Simulation summary

(CH3)3CN* dissociation to CH3C(CH2)(CH3)N* + H* at the (110) surface of tungsten by harmonic transition-state theory on rev-vdW-DF2 (remark: this method missed its lab check on barriers) → log10 kf(200 °C) in s⁻¹ 5.2, log10 kf(300 °C) in s⁻¹ 6.5, log10 kf(400 °C) in s⁻¹ 7.4, log10 of the backward rate constant in site⁻¹ s⁻¹ at 300 °C and unit coverages 3.3
the reaction RhCl(PF3)2* → Rh(PF3)2* + Cl* on Rh(111) precovered with 6.4 CH3 per nm², 1.57 nm² cell by harmonic transition-state theory on rev-vdW-DF2 (remark: this method missed its lab check on clean surfaces' barriers; the saddle has no imaginary mode on a rigid slab; may be too fast, as any rise to the separated fragments isn't counted) → log10 kf(200 °C) in s⁻¹ 9.4, log10 kf(300 °C) in s⁻¹ 10.0, log10 kf(400 °C) in s⁻¹ 10.5, log10 of the reactive sticking probability at 300 °C, assuming no blocking by the layer 0.0
CCN* dissociation into CN* and C* on the Al-terminated γ-TiAl(110) surface by harmonic transition-state theory on RPBE//rev-vdW-DF2 → log10 kf(200 °C) in s⁻¹ 1.0, log10 kf(300 °C) in s⁻¹ 3.1, log10 kf(400 °C) in s⁻¹ 4.7, log10 of the backward rate constant in site⁻¹ s⁻¹ at 300 °C and unit coverages 4.8
elementary step CCHCHCCHC* → CCHCHC* + CHC* on Ru(0001) at an O precoverage of 9.8 nm⁻², 1.02 nm² surface supercell by harmonic transition-state theory on optB88-vdW//rev-vdW-DF2 (remark: the same calculation in rev-vdW-DF2 missed its lab check on clean surfaces' barriers; the layer rearranges into a higher form than its reference, and a lower one may exist; the barrier may be too low, as DFT didn't follow the whole path) → log10 kf(200 °C) in s⁻¹ -3.1, log10 kf(300 °C) in s⁻¹ -0.2, log10 kf(400 °C) in s⁻¹ 1.8, log10 of the backward rate constant in site⁻¹ s⁻¹ at 300 °C and unit coverages 3.2
decomposition step of surface-bound cyclic C(CH2CH3)CH2CH2CH2CH to cyclic C(CH2CH3)CH2CH2CHCH plus adsorbed H on Mo(110) by harmonic transition-state theory on RPBE//rev-vdW-DF2 → log10 kf(200 °C) in s⁻¹ 9.3, log10 kf(300 °C) in s⁻¹ 9.9, log10 kf(400 °C) in s⁻¹ 10.4, log10 of the backward rate constant in site⁻¹ s⁻¹ at 300 °C and unit coverages 5.5, log10 γ at 300 °C, γ = reaction probability per gas-surface collision -8.5
dissociation of adsorbed CH3C into adsorbed CH2C and H on Si/Ti-terminated C54 TiSi2(131) (a < b < c setting) by harmonic transition-state theory on r2SCAN+rVV10//rev-vdW-DF2 (remark: the same calculation in rev-vdW-DF2 missed its lab check on barriers) → log10 kf(200 °C) in s⁻¹ 8.0, log10 kf(300 °C) in s⁻¹ 8.9, log10 kf(400 °C) in s⁻¹ 9.5, log10 of the backward rate constant in site⁻¹ s⁻¹ at 300 °C and unit coverages 10.0
surface reaction CHCHCHCHCH_ads → CHCHCH_ads + C2H2_ads at the Al/Rh-terminated (110) surface of RhAl by harmonic transition-state theory on rev-vdW-DF2 (remark: this method missed its lab check on barriers) → log10 kf(200 °C) in s⁻¹ 3.6, log10 kf(300 °C) in s⁻¹ 5.4, log10 kf(400 °C) in s⁻¹ 6.6, log10 of the backward rate constant in site⁻¹ s⁻¹ at 300 °C and unit coverages 5.0
the reaction CH3CH(CH3)CH3* → CH3C(CH3)CH3* + H* on Hf/N-terminated HfN(100) by harmonic transition-state theory on rev-vdW-DF2 (remark: this method missed its lab check on barriers; the program warned about an electronic state) → log10 kf(200 °C) in s⁻¹ -1.8, log10 kf(300 °C) in s⁻¹ 0.7, log10 kf(400 °C) in s⁻¹ 2.4, log10 of the backward rate constant in site⁻¹ s⁻¹ at 300 °C and unit coverages -1.3, log10 γ at 300 °C, γ = reaction probability per gas-surface collision -11.5
the reaction B2* → 2 B* on Al/Ir-terminated IrAl(110) by harmonic transition-state theory on r2SCAN+rVV10//rev-vdW-DF2 (remark: the same calculation in rev-vdW-DF2 missed its lab check on barriers) → log10 kf(200 °C) in s⁻¹ 0.5, log10 kf(300 °C) in s⁻¹ 2.8, log10 kf(400 °C) in s⁻¹ 4.4, log10 of the backward rate constant in site⁻¹ s⁻¹ at 300 °C and unit coverages -6.2
the reaction SiClI* → SiI* + Cl* on Si-terminated hexagonal MoSi2(10-11) by harmonic transition-state theory on RPBE//rev-vdW-DF2 (remark: the surface itself rearranges) → log10 kf(200 °C) in s⁻¹ 9.7, log10 kf(300 °C) in s⁻¹ 10.1, log10 kf(400 °C) in s⁻¹ 10.4
reaction between an adsorbed hydrogen atom and adsorbed Ti(CH3CH(CH2)CH3)Cl3 yielding surface-bound TiCl3 and CH3CH(CH3)CH3 on the aluminum-terminated Al3Ti(110) surface by harmonic transition-state theory on r2SCAN+rVV10//rev-vdW-DF2 (remark: the same calculation in rev-vdW-DF2 missed its lab check on barriers) → log₁₀(k1/s⁻¹), forward step, per site with θ = 1 for each adsorbed reactant, T = 200 °C 4.8, log₁₀(k1/s⁻¹), forward step, per site with θ = 1 for each adsorbed reactant, T = 300 °C 6.4, log₁₀(k1/s⁻¹), forward step, per site with θ = 1 for each adsorbed reactant, T = 400 °C 7.5
reaction Cu(acac)* → Cu* + acac* on Al-terminated θ-CuAl2(001), acac: acetylacetonate by harmonic transition-state theory on r2SCAN+rVV10//rev-vdW-DF2 (remark: the same calculation in rev-vdW-DF2 missed its lab check on barriers; the surface itself rearranges; the saddle has no imaginary mode on a rigid slab) → log10 kf(200 °C) in s⁻¹ 9.5, log10 kf(300 °C) in s⁻¹ 10.1, log10 kf(400 °C) in s⁻¹ 10.5, log10 of the backward rate constant in site⁻¹ s⁻¹ at 300 °C and unit coverages 6.4
CH3C(N)NC(CH2)CHO* dissociation to CH3C(N)NC(CH2)CO* + H* at the (111) surface of copper by harmonic transition-state theory on RPBE//rev-vdW-DF2 → log10 kf(200 °C) in s⁻¹ 3.7, log10 kf(300 °C) in s⁻¹ 5.4, log10 kf(400 °C) in s⁻¹ 6.6, log10 of the backward rate constant in site⁻¹ s⁻¹ at 300 °C and unit coverages 8.3
the reaction Ta(NH2)* → Ta* + NH2* on N-terminated ε-TaN(10-11) by harmonic transition-state theory on rev-vdW-DF2 (remark: this method missed its lab check on barriers) → log10 kf(200 °C) in s⁻¹ 2.5, log10 kf(300 °C) in s⁻¹ 4.4, log10 kf(400 °C) in s⁻¹ 5.6, log10 of the backward rate constant in site⁻¹ s⁻¹ at 300 °C and unit coverages 6.1
the reaction Ni(CH2CHCH2)2* → Ni(CH2CHCH2)* + CH2CHCH2* on Ni(111) by harmonic transition-state theory on optB88-vdW//rev-vdW-DF2 (remark: the same calculation in rev-vdW-DF2 missed its lab check on barriers; close to its periodic image, so may depend on the cell's size; it probably has a faster way to split; DFT didn't follow the whole path) → log10 kf(200 °C) in s⁻¹ 10.2, log10 kf(300 °C) in s⁻¹ 10.7, log10 kf(400 °C) in s⁻¹ 11.1, log10 of the backward rate constant in site⁻¹ s⁻¹ at 300 °C and unit coverages 7.7, log10 γ at 300 °C, γ = reaction probability per gas-surface collision 0.0
hydrogen transfer from Si2H6* to the Sc/Si-terminated ScSi(010) surface (c < a < b axis convention) to give SiH3SiH2* and H* by harmonic transition-state theory on rev-vdW-DF2 (remark: this method missed its lab check on barriers) → log10 kf(200 °C) in s⁻¹ 11.2, log10 kf(300 °C) in s⁻¹ 11.5, log10 kf(400 °C) in s⁻¹ 11.8, log10 of the backward rate constant in site⁻¹ s⁻¹ at 300 °C and unit coverages 8.2, log10 γ at 300 °C, γ = reaction probability per gas-surface collision 0.0
reaction IrO(EtCp)* → IrO* + (EtCp)* on Ir(211) by harmonic transition-state theory on optB88-vdW//rev-vdW-DF2 (remark: the same calculation in rev-vdW-DF2 missed its lab check on barriers; no saddle, as the path falls straight to the products) → log10 kf(200 °C) in s⁻¹ 11.7, log10 kf(300 °C) in s⁻¹ 11.8, log10 kf(400 °C) in s⁻¹ 11.9, log10 of the backward rate constant in site⁻¹ s⁻¹ at 300 °C and unit coverages 2.9
formation of C5H5* and SiH2* from cyclo[CH(SiH2)CHCHCHCH]* on IrSi(011) with Si termination (lattice constants b < a < c) by harmonic transition-state theory on r2SCAN+rVV10//rev-vdW-DF2 (remark: the same calculation in rev-vdW-DF2 missed its lab check on barriers; the saddle is mainly another motion than the bond's breaking) → log10 kf(200 °C) in s⁻¹ 6.3, log10 kf(300 °C) in s⁻¹ 7.5, log10 kf(400 °C) in s⁻¹ 8.3, log10 of the backward rate constant in site⁻¹ s⁻¹ at 300 °C and unit coverages 9.1
the reaction C2H5* → C2H4* + H* on Al/Ni-terminated NiAl(110) precovered with 4.3 CN per nm², 0.94 nm² cell by harmonic transition-state theory on rev-vdW-DF2 (remark: this method missed its lab check on clean surfaces' barriers; the search may have missed a lower arrangement of the layer) → log10 kf(200 °C) in s⁻¹ 5.5, log10 kf(300 °C) in s⁻¹ 6.8, log10 kf(400 °C) in s⁻¹ 7.6, log10 of the backward rate constant in site⁻¹ s⁻¹ at 300 °C and unit coverages 7.6
splitting of chemisorbed Ta(CH3)3Cl into adsorbed Ta(CH3)3 and a chlorine adatom on Si-terminated TaSi2(10-12) by harmonic transition-state theory on rev-vdW-DF2 (remark: this method missed its lab check on barriers) → log10 kf(200 °C) in s⁻¹ 8.1, log10 kf(300 °C) in s⁻¹ 8.7, log10 kf(400 °C) in s⁻¹ 9.1
surface reaction CH2CHC(ads) → CH2(ads) + CHC(ads) on Co/Si-terminated CoSi(100) with preadsorbed Si at a coverage of 15.4 nm⁻², 1.17 nm² surface supercell by harmonic transition-state theory on r2SCAN+rVV10//rev-vdW-DF2 (remark: the same calculation in rev-vdW-DF2 missed its lab check on clean surfaces' barriers; the barrier may be too high, as the path starts above the reactants' lowest state; the slab's lower magnetic state isn't used) → log10 kf(200 °C) in s⁻¹ -13.9, log10 kf(300 °C) in s⁻¹ -9.3, log10 kf(400 °C) in s⁻¹ -6.1
the reaction Ti(N(CH3)2)4* → Ti(CH3NCH2)(N(CH3)2)3* + H* on Si-terminated TiSi(210) (axes b < c < a) by harmonic transition-state theory on r2SCAN+rVV10//rev-vdW-DF2 (remark: the same calculation in rev-vdW-DF2 missed its lab check on barriers) → log10 kf(200 °C) in s⁻¹ 6.2, log10 kf(300 °C) in s⁻¹ 7.3, log10 kf(400 °C) in s⁻¹ 8.1, log10 of the backward rate constant in site⁻¹ s⁻¹ at 300 °C and unit coverages 8.4, log10 γ at 300 °C, γ = reaction probability per gas-surface collision 0.0